Q: What does binary-encounter-Bethe (BEB) theory on Hartree-Fock orbitals with an ωB97M-V threshold give for gaseous ZrHCl3 (name: trichlorohydridozirconium) (remark: not checked against measurements; Hartree-Fock's electronic state may differ from DFT's)?
A: The σ$_{max}$ (total electron-impact ionization) is 13.0 Å² and the electron energy at the ionization cross section maximum is 72 eV.